Simulation summary

InP, Li hopping between interstitial positions, q = +1 by DFT-HSE06 → energy barrier for migration in three dimensions 0.62 eV
SiC, Ta hopping between interstitial positions, 3C, q = +1 by RPA+ on r2SCAN's orbitals (remark: r2SCAN's barrier changed by -0.30 eV from the smaller supercell to the larger, so it may not be converged in the cell's size; In r2SCAN, at the lowest form, the triplet lies only +0.33 eV from the closed shell before it relaxes, and it has a path only in the smaller cell; r2SCAN's gap at that k-point is only 0.44 eV in one structure, and the RPA is unsure at small gaps; this method missed its lab check) → energy barrier for migration in three dimensions 1.16 eV
Al2O3 [C2/m], N migration by the interstitial mechanism, θ-phase, charge -1 by DFT-HSE06 → migration barrier along [0 1 0] 1.14 eV
BN, Ag hopping between interstitial positions, zinc-blende, q = +1 by DFT-HSE06 (remark: this method missed its lab check) → energy barrier for migration in three dimensions 1.57 eV
BAs, P hopping between interstitial positions, zinc-blende, q = -1 by DFT-HSE06 (remark: this method missed its lab check) → energy barrier for migration in three dimensions 1.72 eV
GaP, B hopping between interstitial positions, q = +1 by CCSD(T) embedded in RPA+ → energy barrier for migration in three dimensions 0.77 eV
ZnTe, O hopping between interstitial positions, q = -2 by RPA+ on HSE06's orbitals (remark: this method missed its lab check) → energy barrier for migration in three dimensions 1.91 eV
LiTaO3, H hopping between interstitial positions, rhombohedral, q = +1 by RPA+ on HSE06's orbitals (remark: this method missed its lab check) → migration barrier along [1 -1 -1] 0.55 eV